First-principles data

methylated amorphous SiO2 with 2.8 × 10¹⁴ Si-CH3/cm² and 1.4 × 10¹⁴ OH/cm² (SiOCH model), butyltrihydroxysilane adsorbed, 1.45 nm² of surface per supercell / ωB97M-V//r²SCAN+rVV10 (remark: not checked against measurements; one patch of a glass that a learned potential made; the slab may have a lower form) / ΔE_ads for the molecularly adsorbed state (negative = stable) -1.17 eV